Compound	Case	Theory	Remark	Quadrupole coupling C_Q of ¹⁷O [MHz]	Field-gradient asymmetry η
amorphous ternary oxide containing indium and gallium in a mole ratio of 1 to 5	O atom (bonded to 1 In and 2 Ga at 1.81 to 2.08 Å), quenched, defect-free, sample ID 7	r²SCAN	such values missed their lab check; a learned potential made the glass	5.68	0.16